Formula	Symmetry	Functional	Mean interband ε″ (800–2500 nm)
orthorhombic iridium gallium boride Ir3Ga2B	Pmm2, orthorhombic	r2SCAN meta-GGA	22
tetragonal NiPd2Pt intermetallic	P4mm, tetragonal	r2SCAN meta-GGA	54
orthorhombic palladium zinc antimonide Pd8ZnSb2	Immm, orthorhombic	r2SCAN meta-GGA	42
hexagonal CaY2Ga6 intermetallic	P6/mmm, hexagonal	r2SCAN meta-GGA	18